Simulation summary

Experimentally, CsHS (Pm-3m) has a formation enthalpy of -263 kJ/mol (298 K). monoclinic CsHS in P21/m, No. 11 was studied in HSE06, where its formation energy equals -0.86 eV per atom.
Within r2SCAN, MoCoB2 in Pnma is found to have a formation energy of -0.35 eV per atom.
ZnGa3 in Cmmm was studied in PBEsol, where its formation energy equals 0.02 eV per atom.
Within r2SCAN, rhombohedral Mg3Hg4Se2Te5 in R3m, No. 160 is found to have a formation energy of -0.63 eV per atom.
Within PBEsol, orthorhombic In3Al3PSb5 in Pmm2, No. 25 is found to have a formation energy of 0.05 eV per atom.
Within rMS-RPBEl, hexagonal VNiBi in P63/mmc, No. 194 (remark: not the ground state; doubtful: it includes the strain energy of another functional's geometry) is found to have a formation energy of 0.20 eV per atom.
tetragonal CrRhPtPd in P4mm, No. 99 was studied in LDA (remark: doubtful: it includes the strain energy of another functional's geometry), where its formation energy equals -0.09 eV per atom.
Within MS0, monoclinic WZrSiGe3 in C2, No. 5 (remark: doubtful: it includes the strain energy of another functional's geometry) is found to have a formation energy of -0.20 eV per atom.
trigonal Hf3ZrO2Te2 in P3m1, No. 156 was studied in MACE-MPA-0 (machine-learned potential), where its formation energy equals -1.41 eV per atom.
Within WC, Pb2CdSnS4 in P4mm is found to have a formation energy of -0.63 eV per atom.
tetragonal AgCuBi2O2S2 in P-4m2, No. 115 was studied in rev-vdW-DF2, where its formation energy equals -0.77 eV per atom.
trigonal SnS2O6 in P-3m1, No. 164 was studied in SevenNet-l3i5+D3(BJ) (machine-learned potential), where its formation energy equals -1.22 eV per atom.
Sn2SiC in R3m was studied in PBEsol, where its formation energy equals 0.41 eV per atom.
Within HSE06, rhombohedral In2Ge3S3Te3 in R3m, No. 160 (remark: doubtful: it includes the strain energy of another functional's geometry) is found to have a formation energy of -0.19 eV per atom.
Within SevenNet-l3i5 (machine-learned potential), LaY2Co4Sn2 in C2/m is found to have a formation energy of -0.41 eV per atom.
Within LDA, monoclinic CsRbOsO4 in C2, No. 5 (remark: doubtful: it includes the strain energy of another functional's geometry) is found to have a formation energy of -1.60 eV per atom.
Within r2SCAN, AlGeP in P3m1 is found to have a formation energy of -0.43 eV per atom.
Within vdW-DF-cx, YSc3Sb3Te in Imma (remark: doubtful: it includes the strain energy of another functional's geometry) is found to have a formation energy of -1.12 eV per atom.
Within HSE06, SrSnHf2O6 in R3 is found to have a formation energy of -3.04 eV per atom.
Within MACE-MPA-0 (machine-learned potential), trigonal InScAl2N4 in P3m1, No. 156 is found to have a formation energy of -1.06 eV per atom.
Within r2SCAN, Be4CdTe5 in P3m1 is found to have a formation energy of -0.42 eV per atom.
Within HSE06, rhombohedral Hf3Te2Se in R32, No. 155 is found to have a formation energy of -0.97 eV per atom.
CsRb3S2 in P-4m2 was studied in HSE06, where its formation energy equals -1.07 eV per atom.
Within PBEsol, triclinic ZrTeSe in P1, No. 1 (54% unlike-species pairs, P1 ordering) is found to have a formation energy of -1.04 eV per atom.
Within AM05, B2CSe in I-42d (remark: doubtful: it includes the strain energy of another functional's geometry) is found to have a formation energy of 0.06 eV per atom.
Within revTPSS, tetragonal Zr4Al in I4/mmm, No. 139 (remark: doubtful: it includes the strain energy of another functional's geometry) is found to have a formation energy of -0.15 eV per atom.
Sc2Rh4Pd2B in I4/mmm was studied in HSE06 (remark: doubtful: it includes the strain energy of another functional's geometry), where its formation energy equals -0.94 eV per atom.
Within r2SCAN+D3(BJ), trigonal VTaCS2 in P3m1, No. 156 is found to have a formation energy of -1.01 eV per atom.
orthorhombic Y4CoTe3 in Cmmm, No. 65 was studied in r2SCAN, where its formation energy equals -1.16 eV per atom.
Within HSE06, cubic NbSb in P213, No. 198 is found to have a formation energy of -0.32 eV per atom.
ScPt2Sn in Cmcm was studied in HSE06, where its formation energy equals -1.10 eV per atom.
rhombohedral Na2MgHgF6 in R3, No. 146 (46% unlike-species pairs, R3 ordering) was studied in vdW-DF (remark: doubtful: it includes the strain energy of another functional's geometry), where its formation energy equals -3.00 eV per atom.